{"formula": "MoPt₅Cu₄(110) slab", "sg": "P4/mmm", "case": "5.8 Å film", "xc": "PET-OMAD-S (machine-learned potential)", "surface energy σ [J m-2]": 2.27}
{"formula": "TiTa₂Ge₂(100) slab", "sg": "P4/mbm", "case": "10.1 Å film", "xc": "r2SCAN meta-GGA", "surface energy σ [J m-2]": 2.54}
{"formula": "Sc₅CoGa₄(110) slab", "sg": "P4/mmm", "case": "9.1 Å film", "xc": "SevenNet-l3i5 (machine-learned potential)", "surface energy σ [J m-2]": 0.93}
{"formula": "MgLuAlO₄(11-20) slab", "sg": "R3m", "case": "5.0 Å film", "xc": "optB88-vdW", "remark": "doubtful: it includes the strain energy of another functional's geometry", "surface energy σ [J m-2]": 1.58}